Simulation summary

With PBEsol, we obtain for the MnCo₄Ni₄(1 0 0) surface (space group I4/mmm) (3.7 Å film) a mean distance to the nearest neighbour of 2.331 Å, a distance between the film's outermost nuclei of 2.332 Å and a shortest distance between two atoms of 2.245 Å.
With HISS, we obtain for a freestanding sheet of ScBi₂SbSe₆ (space group Cm) (1 layer) a calculated band gap of 1.5 eV.
With vdW-DF, we obtain for KInF₃ (space group R3̄) an elastic constant C44 of 4.96 GPa, a Poisson's ratio (Hill average) of 0.387, a longitudinal speed of sound in a polycrystal of 3.366 km/s, a transverse speed of sound in a polycrystal of 1.444 km/s and an elastic Debye temperature of 178.3 K.
Calculations on Co₃RhAs₄P₄ (space group P1) with r2SCAN yield an electron effective mass of 0.97 electron masses.
Calculations on RuRhNi₂ (space group I4̄m2) with r2SCAN yield a volume of 12 Å³ per atom.
Calculations on the (11-20) surface of LaYCu2O4 (space group P-3m1) (5.5 Å film) with MACE-MPA-0 (machine-learned potential) yield a surface energy of 0.9 J/m².
Calculations on Ca₃Au₄Ge₂ (space group C2/m) with WC (remark: doubtful: it includes the strain energy of another functional's geometry) yield a formation energy of -0.7 eV per atom.
Calculations on V2FeGa (space group Ama2) with BEEF-vdW (remark: doubtful: it includes the strain energy of another functional's geometry) yield a formation energy of -0.2 eV per atom.
With r2SCAN50, we obtain for Cd₂BiAsO₆ (space group Cmc2₁) a calculated widest gap near the Fermi level of 6.614 eV and a calculated gap between filled and empty levels of 6.614 eV.
Calculations on neutral V_As in KAs₄O₆Br (space group P6/mmm) (36-atom cell) with PBEsol (remark: doubtful: the cell isn't fully relaxed) yield a net spin moment of the cell of 1 μB and a largest spin moment on one atom of 0.276 μB.
Calculations on Gd_Sr in tetragonal SrTiO₃ (space group I4/mcm) (1 in 8) with HSE06 (remark: doubtful) yield a net spin moment of the cell of 6.5 μB and a largest spin moment on one atom of 6.850 μB.
Calculations on BeCdSSe (space group P3m1) with HSE06 yield a volume of 21 Å³ per atom.
Calculations on neutral V_Mg in Ca₄Mg₃H₁₄ (space group P31m) (63-atom cell, from the pure elements) with r2SCAN yield a formation energy of 2.8 eV.
With LAK, we obtain for Cr_In in cubic InN (1 in 16) (remark: doubtful: the moment doesn't fit the electron count, so bands are partly filled on this k-mesh) a net spin moment of the cell of 2.037 μB and a largest spin moment on one atom of 2.073 μB.
With r2SCAN, we obtain for neutral V_Ti (site 1 of 2) in Hf₃ZrTi₂N₆ (space group P1) (36-atom cell) a mean outward shift of the defect site's first shell of neighbours of 0.090 Å and a largest shift of a host atom of 0.136 Å.
Calculations on Ba_Sr in Sr₂CaInN (space group P4/mmm) (1 in 12) with r2SCAN yield a lattice constant a of 5.360 Å, a lattice constant c of 4.868 Å, a mean distance from the doped site to its 2 nearest neighbours of 2.766 Å and a change in volume per atom of 1.103 %.